Calculated properties

Calculations on In2Ni4Sr in I4/mcm, tetragonal with HSE06 (remark: doubtful: it includes the strain energy of another functional's geometry) yield a ΔH_f of -0.16 eV per atom.
With r2SCAN+rVV10, we obtain for substitutional Y on the Ca site in Ca2CoO7Si2 in P-42_1m, tetragonal (on 1 of 8 sublattice sites) a substitution energy E_sub of 0.55 eV.